## zinc-blende TeZn, Te vacancy complexed with interstitial H (V_Te–H_i), charge +1, C2v symmetry
PBEsol at r2SCAN's lattice results
mean H–Zn distance over 2 neighbors of the defect H atom in a 64-site cell with one k-point: 1.795 angstrom